DFT results

Task: estimate the transition-state theory on r²SCAN+rVV10 result for the reaction MoOCl4 → MoOCl3* + Cl* on amorphous MoO3 with 4.1 × 10¹⁴ OH/cm² (model of Mo native oxide) (lateral cell area 1.46 nm², under 10 Pa of gas) (remark: this method missed its lab check on sticking probabilities; from a constrained structure, not a true saddle; one patch of a glass that a learned potential made; with estimated vibrations).
Answer: kB T² d ln k/dT for the reaction from the adsorbed state at 250 °C 0.68 eV, log₁₀ of the Arrhenius prefactor for the surface reaction starting from the adsorbed state, in s⁻¹, at 250 °C 12.5, log10 of the rate constant from the adsorbed state in s⁻¹ at 250 °C 5.9, log10 of the backward rate constant (s⁻¹) at 250 °C 5.9 and lg(rf / s⁻¹) per site, reverse reaction excluded, T = 250 °C 1.1

Q: What does one-shot HSE06 on r²SCAN+rVV10 orbitals and geometries give for an m-ZrO2 (100) slab in vacuum (P21/c, 6 cation layers) (2 Cl in place of one O, substitution density 1 per 28 Å² on each surface) (remark: not checked against measurements; the k-mesh can miss a band edge)?
A: The average ionization potential of the two surfaces is 8.50 eV, the electron affinity referenced to the mean vacuum level of the two surfaces is 4.19 eV and the computed VBM–CBM gap (counting any surface states) is 4.31 eV.

Task: estimate the transition-state theory on PBE0-D3(BJ) result for the gas-phase reaction HfCp2Me2 + HF → HfCpMe2F + CpH (remark: not checked against measurements; the barrier from the reactants' complex may be much higher).
Answer: log10 of the rate per molecule in s⁻¹ at a co-reactant partial pressure of 100 Pa and 200 °C -3.3, log10 of the rate per molecule in s⁻¹ at a co-reactant partial pressure of 100 Pa and 300 °C -2.2 and log10 of the rate per molecule in s⁻¹ at a co-reactant partial pressure of 100 Pa and 400 °C -1.4

Task: estimate the rev-vdW-DF2 with HSE06 band edges result for H substituting for N in alpha-Si3N4 (2a site, 3-fold coordinated by Si, average neighbour distance 1.73 Å, with elemental reservoirs) (remark: not checked against measurements).
Answer: defect formation enthalpy with the Fermi energy at midgap 4.93 eV and most stable charge state with the Fermi level at midgap 0.00 e

Task: estimate the RPBE//rev-vdW-DF2 result for the dissociation of SiH2CH3* into SiHCH3* and H* on the Si-terminated TiSi(210) surface (lattice parameters b < c < a).
Answer: ETS − EIS, with the adsorbed reactant as initial state 0.28 eV

Task: estimate the HSE06 result for Au substituting for Ga in zinc blende GaP (space group F-43m, #216) (net magnetization 2 μB (q = 0), 1 μB (q = -1)) (remark: the spin is unsure; such barriers missed their lab check, and real ones can be far lower).
Answer: Marcus barrier for hole capture in charge state -1 0.31 eV

Task: estimate the rev-vdW-DF2//r²SCAN+rVV10 result for hydroxylated bixbyite In2O3(111), with 3.4 bridging OH per nm², after adsorbing 3.4 HF per nm² (1.78 nm² cell) (remark: a rebuilt layer, which a real surface needn't reach).
Answer: vacuum-level shift ΔE_vac from the unmodified surface, with the slab-interior potential as reference 1.50 eV

Q: What does r²SCAN-D4//ωB97X-D3(BJ) give for the gas-phase dissociative electron attachment e⁻ + BBr3(SMe2) → BBr3⁻ + Me2S (remark: not checked against measurements)?
A: The thermodynamic threshold energy at 0 K is -0.21 eV.

Q: What does RPBE give for interfacial H in the Cu(111)/Si3N4(0001) coincidence interface (beta polymorph of Si3N4) (one solute per 0.50 nm² of interface, lattice-matched at 9:1 surface cells with a 0° twist, mismatch strain of -0.3% and -0.3% taken up by Si3N4) (remark: not checked against measurements; an idealized interface, with no sites tried inside the Si3N4)?
A: The segregation energy at the most stable site, relative to an interstitial site in bulk Cu (negative = favorable segregation) is -0.54 eV.

Q: What does r²SCAN+rVV10 give for an N atom (in C2H7HfNO; bonded to 2 C and Hf, and to Hf of the surface) of the adsorbed product of the step (O)2Hf(NMe2)2* + H2O → (O)2Hf(NMe2)(OH)* + HNMe2 (earlier: Hf(NMe2)4 binds at O-H and loses NMe2 as HNMe2, then the grafted group loses NMe2 as HNMe2 to another O-H) on hydroxylated (-111) surface of monoclinic HfO2 with 2.3 terminal and 2.3 bridging OH groups per nm² (surface coverage 0.76 nm⁻²) (remark: the product may have lower forms)?
A: The smallest bond length d(N–C) is 1.46 angstrom, the longest N-C bond distance is 1.47 angstrom, the r(N-Hf) is 2.17 angstrom, the nitrogen–hafnium bond distance to the surface is 2.37 angstrom and the vertical offset Δz from the highest non-H atom of the pre-adsorption surface is 0.7 angstrom.

Task: estimate the rev-vdW-DF2 on r²SCAN+rVV10 geometries result for isolated Fe atom on defective free-standing ML GaSe (one V_Se, upper face) (remark: not checked against measurements; leaving the opening costs more).
Answer: cross-layer diffusion barrier from the global-minimum site 2.45 eV

Task: estimate the transition-state theory on ωB97M-V//r²SCAN+rVV10 with a CCSD(T) cluster correction result for the reaction Ge2H6(g) + H* → GeH3* + GeH4(g) (exchange with a surface group; the molecule's Ge atom gives one of its own H atoms to the leaving group, and takes the surface's) at a surface Ge atom next to Si on H-covered Si(001)-2×1 (2.36 nm² cell) (remark: not checked against measurements).
Answer: log10(k/s⁻¹) from the adsorbed state at 800 °C 5.5 and log10(k/s⁻¹) from the adsorbed state at 1000 °C 6.8

Q: What does r²SCAN+rVV10 give for the band of the bend of CH bonded to two C and Hf (mixed with the rock of CH3 bonded to N; the 2nd highest in wavenumber of 6 such; one mode per cell) at the reacting site after the step Si-H* + HfCp(NMe2)3 → Si-Hf(C5H5)(NMe2)2* + HNMe2 on H-saturated Si(100)-2×1 (two H per dimer, one on each Si) (1.2 nm² supercell) (remark: the product may have lower forms)?
A: The assigned motion's contribution to the vibrational band is 65 %.

Task: estimate the r2SCAN result for Al self-diffusion along the coincidence interface of Al(111) with Al2-terminated α-Al2O3(0001) (3:1 lattice match, 30° rotation, strains of 2.8% and 2.8% in Al2O3) (remark: this method missed its lab check; an idealized interface; the interface's composition is only metastable; a lower structure of the clean boundary exists).
Answer: Al monovacancy formation energy 0.81 eV and E_f(Al_i) 2.35 eV

Q: What does r2SCAN give for a vacancy on the Al site at an a+c threading mixed dislocation (TMD) in hexagonal AlN (space group P63mc, #186) (1/3⟨11-23⟩ dislocation on (1-100), line parallel to [0001], energetically preferred core among those found, defect–defect distance along the line 10.0 Å) (remark: not checked against measurements)?
A: The core-site defect level (+1/0) above bulk Ev is 1.26 eV, the core-site defect level (0/-1) above bulk Ev is 1.40 eV, the core-site defect level (-1/-3) above bulk Ev is 3.01 eV, the +1/0 charge-state transition energy in the bulk crystal, away from the dislocation, referenced to the bulk valence band edge is 0.36 eV, the 0/-1 charge-state transition energy in the bulk crystal, away from the dislocation, referenced to the bulk valence band edge is 1.51 eV and the -1/-2 charge-state transition energy in the bulk crystal, away from the dislocation, referenced to the bulk valence band edge is 1.90 eV.

Task: estimate the r²SCAN+rVV10//rev-vdW-DF2 result for the step from cyclo[C(C)CCHCHCHCH]* and O* (initial state) to cyclo[C(C)CCCHCHCH]* and OH* (final state) on the Ru(10-15) facet (remark: not checked against measurements).
Answer: ΔrE for separately adsorbed species 0.79 eV